Simulation summary

With PBEsol, we obtain for Ag₂InScO₄ in P3̄m1 (+2% biaxial strain in the (0001) plane, other dimensions held) a mean NN distance of 2.096 Å, a shortest bond length from Ag to its first coordination sphere of 2.067 Å and a d_max from Ag to its first coordination shell of 2.084 Å.
Calculations on K₂NaCl₃ in P3̄m1 (+2.4% biaxial strain in the (0001) plane, other dimensions held) with GW (G₀W₀@PBE) yield a calculated smallest valence-to-conduction band gap at the same k-point of 7.708 eV.
Calculations on Ni₂SeTe in P6̄m2 with PBE yield a density ρ of 7.879 g/cm³, a mean NN distance of 2.569 Å, a lattice parameter along the a axis of 3.880 Å, a lattice constant c of 5.236 Å and an average distance from the Ni site to its 8 nearest neighbors of 2.601 Å.
Calculations on CsSnBr₂I in Amm2 with PBEsol yield a formation energy from the elements of -1.3 eV/atom.